Calculated properties

monoclinic Se8 Sn1 Ti2 Zr1 (space group P2/m) was studied in optPBE-vdW, where its ΔHf equals -1.0 eV atom⁻¹.
Within PET-OMat-S (machine-learned potential), Ba2ZnHg3Al2Ge2 (space group C2) is found to have a ΔHf of -0.3 eV atom⁻¹.
Within LDA, tetragonal Hf2 Si2 W1 (space group P4/mbm) (remark: doubtful: it includes the strain energy of another functional's geometry) is found to have a ΔHf of -0.8 eV atom⁻¹.
Within HSE06, W2RuNi2Si4 (space group P3m1) (remark: doubtful: it includes the strain energy of another functional's geometry) is found to have a ΔHf of -0.1 eV atom⁻¹.
cubic Al4 N1 P3 (space group Pm-3m) was studied in LAK, where its ΔHf equals -0.1 eV atom⁻¹.
Within r2SCAN, hexagonal Ga3 Ni1 Ru2 Zr3 (space group P-62m) is found to have a ΔHf of -0.7 eV atom⁻¹.
Within mBEEF, NiAs-type TiS (remark: doubtful: it includes the strain energy of another functional's geometry) is found to have a ΔHf of -1.4 eV atom⁻¹. Experiment gives it a formation enthalpy of -63.4 kcal/mol (298 K).
Within r2SCAN+D4, hexagonal Ba2 Bi1 Li2 Sb1 (space group P-6m2) (remark: doubtful: it includes the strain energy of another functional's geometry) is found to have a ΔHf of -1.1 eV atom⁻¹.
Within MACE-MPA-0+D3(BJ) (machine-learned potential), SbAsO3 (space group P21/c) is found to have a ΔHf of -1.5 eV atom⁻¹.
Within HSE06, Sc10Sb5As3Se2 (space group Pm) is found to have a ΔHf of -1.4 eV atom⁻¹.
Within r2SCAN-L, orthorhombic S8 Sn1 V1 W2 (space group Imm2) (remark: doubtful: it includes the strain energy of another functional's geometry) is found to have a ΔHf of -0.7 eV atom⁻¹.
Ca3Mg6SbP2As3 (space group P31m) was studied in PBEsol+D3(BJ) (remark: doubtful: it includes the strain energy of another functional's geometry), where its ΔHf equals -0.9 eV atom⁻¹.
tetragonal Pt2 Sc1 Zn1 (space group P4/mmm) was studied in r2SCAN, where its ΔHf equals -1.0 eV atom⁻¹.
V8W (space group I4/mmm) was studied in PET-OMat-S (machine-learned potential), where its ΔHf equals 0.0 eV atom⁻¹.
orthorhombic ordered PbSe0.75Te0.25 (space group Fmmm) was studied in r2SCAN, where its ΔHf equals -0.6 eV atom⁻¹.
RaRhF6 (space group R-3m) was studied in PBEsol, where its ΔHf equals -2.5 eV atom⁻¹.
Within r2SCAN, monoclinic ordered Cu2Hf0.5Zr0.5Te3 (space group Cm) (remark: doubtful: it includes the strain energy of another functional's geometry) is found to have a ΔHf of -0.6 eV atom⁻¹.
tetragonal Au1 Ge1 P2 (space group I-42d) was studied in r2SCAN+SOC (remark: doubtful: it includes the strain energy of another functional's geometry), where its ΔHf equals 0.0 eV atom⁻¹.
tetragonal Ge1 Sc1 Te1 (space group P4/nmm) was studied in HSE06 (remark: doubtful: it includes the strain energy of another functional's geometry), where its ΔHf equals -0.9 eV atom⁻¹.
tetragonal In1 Ir2 Nb2 (space group P4/mbm) was studied in BEEF-vdW, where its ΔHf equals -0.4 eV atom⁻¹.
monoclinic ordered Cs0.5Rb0.5AgS3 (space group C2) was studied in PBEsol, where its ΔHf equals -0.4 eV atom⁻¹.
orthorhombic Ca1 Mg1 O6 Ti2 (space group Pmn2_1) was studied in rSCAN (remark: doubtful: it includes the strain energy of another functional's geometry), where its ΔHf equals -3.3 eV atom⁻¹.
Within r2SCAN, MoCuAl2 (space group P4/mmm) is found to have a ΔHf of -0.3 eV atom⁻¹.
hexagonal Ag1 Al2 Au1 O4 (space group P-6m2) was studied in r2SCAN, where its ΔHf equals -2.2 eV atom⁻¹.